crystal & space group & method & result \\
\hline
intermetallic YTi$_{2}$Ni$_{9}$ & P4/mmm, tetragonal & r2SCAN & ε$_{2}$^inter(0.5 eV) 7.6; ε$_{2}$^inter(0.75 eV) 9.8; ε$_{2}$^inter(1 eV) 23; ε$_{2}$^inter(1.25 eV) 44; ε$_{2}$^inter(1.5 eV) 43; ε$_{2}$^inter(2 eV) 41 \\
DyCu2InO4 & P-3m1 & r2SCAN & CBM effective mass 0.54 m0 \\
hafnium niobium silicide (HfNb$_{2}$Si) & Cmcm, orthorhombic & r2SCAN & unscreened free-electron (Drude) plasma energy 3.14 eV; smallest eigenvalue of the unscreened plasma frequency tensor 2.69 eV; position of the lowest plasmon resonance 18.90 eV; solar energy absorption of an opaque layer 44 %; luminous transmittance of a 10 nm thick film 21 %; spectral width of the indefinite-permittivity range 0.00 eV \\
RbAuI3 & C2/m & r2SCAN+rVV10 & effective hole mass parallel to b 0.25 m0; m* of holes at 6° from the c-axis 0.36 m0; hole effective mass at 6° from the normal to the bc plane 3.0 m0 \\
potassium beryllium molybdenum fluoride (KBe$_{2}$MoF$_{8}$) & R$\bar{3}$, rhombohedral & r2SCAN+U shifted to the HSE06 gap & ordinary refractive index at 589 nm 1.47; refractive index n in the crystallographic c direction at λ = 589 nm 1.48 \\
intermetallic Dy$_{2}$Au$_{2}$In & P4/mbm, tetragonal & r2SCAN & ΔE$_{f}$ -0.93 eV atom⁻¹ \\
Zr$_{4}$GaC$_{2}$Sb & P$\bar{6}$m2, hexagonal & r2SCAN & average volume per atom 17.5 Å³ per atom \\
C18H22CoN4O16 & P-1 & r2SCAN+rVV10 shifted to the HSE06 gap & refractive index n (λ → ∞) 1.66; high-frequency dielectric constant 2.76; refractive index at a wavelength of 589 nm 1.70; double refraction at long wavelengths 0.346; birefringence Δn at 589 nm 0.385; optical absorption edge at 1 μm⁻¹ (direct transitions only) 2.59 eV \\
intermetallic Y$_{3}$Pt$_{2}$Sn$_{3}$ & P$\bar{6}$2m, hexagonal & r2SCAN & ε$_{2}$^inter(3 eV) 15; ε$_{2}$^inter(5 eV) 6.8 \\
intermetallic Sc$_{4}$CoPt$_{3}$ & Pmmm, orthorhombic & r2SCAN & Sc 3d partial density of states at the Fermi level per eV per Sc atom 0.28; Co 3d partial density of states at the Fermi level per eV per Co atom 0.092; Pt 5d partial density of states at the Fermi level per eV per Pt atom 0.14 \\
Ca2Rh & C2/m & r2SCAN & average volume per atom 26.7 Å³ per atom \\
europium gallium arsenide (Eu$_{3}$Ga$_{2}$As$_{4}$) & C2/c, monoclinic & r2SCAN+rVV10 & plasma energy 0.42 eV; RMS Fermi velocity 1.88 ×10⁵ m/s; λ × ρ$_{0}$ 575 ×10⁻¹⁶ Ω m²; lowest free-carrier plasma energy 0.31 eV; Drude plasma energy (maximum over directions) 0.47 eV; resistivity–mean free path product along the best axis 462 ×10⁻¹⁶ Ω m² \\
Na$_{3}$Cr$_{3}$GeSe$_{8}$ & R$\bar{3}$m, rhombohedral & r2SCAN shifted to the HSE06 gap & ordinary refractive index at 589 nm 3.97; refractive index n in the crystallographic c direction at λ = 589 nm 3.00 \\
intermetallic Th$_{2}$Co & C2/m, monoclinic & r2SCAN & ε$_{2}$^inter(3 eV) 19; ε$_{2}$^inter(5 eV) 7.8 \\
CsK3Cd2Pb2 & Pm & HSE06 & calculated minimum direct band gap 0.59 eV; calculated E$_{g}$^SOC 0.26 eV; calculated direct band gap with SOC 0.54 eV \\
La$_{8}$PtSe$_{4}$S$_{3}$ & R$\bar{3}$m, rhombohedral & r2SCAN+rVV10 & Fermi-level density of states 0.52 per eV per atom \\